First-principles data

crystal, system, functional, ground-state Bader charge of P [e]
4H-silicon carbide, "phosphorus substitutional on carbon next to the silicon vacancy, 4H polytype, charge -3, on the Si site with 4 C at 1.88 to 1.89 Å and the C site with 4 Si at 1.89 Å, atom: P with 3 Si at 2.18 Å, part of the defect", DFT (r2SCAN), -1.59